Simulation summary

DFT-PBEsol run on calcium scandate (space group Fd-3m) finished: static dielectric constant ε_0 = 17.7